[r2SCAN meta-GGA] Nb₃LaO₉ in C2: hole mass (at 13° from [10−1]) = 2.2 m_e, hole mass (at 22° from the normal to the bc plane) = 2.7 m_e, hole mass (along b) = 2.9 m_e
[r2SCAN meta-GGA] AsSO₅ in P1̄: hole mass (at 17° from the normal to the ac plane) = 0.83 m_e, hole mass (at 17° from c) = 1.8 m_e, hole mass (at 14° from the normal to the bc plane) = 8.8 m_e